| Crystal | System | Method | Remark | Reaction energy (from the separated reactants to the separated products, at the best site found) [eV] |
|---|---|---|---|---|
| a-Si₃N₄ surface at coverages of 4.3 nm⁻² for NH₂ and 4.3 nm⁻² for NH | etch step (*N)2(*NH)SiF + HF(g) + HF(g) → (*N)(*NH)SiF2 + *NH + HF(g) (HF breaking the Si-N back bond (to *N), with a second HF as the proton's relay), attack on the 1.78 Å bond of the Si with pre-reaction bonds to F (1.61 Å) and N (1.70, 1.78, 1.82 Å), in a cell of 1.16 nm² | r2SCAN+rVV10 | not checked against measurements; one patch of a glass that a learned potential made; one site of one small amorphous model; the surface is metastable, as it has a lower form | -2.25 |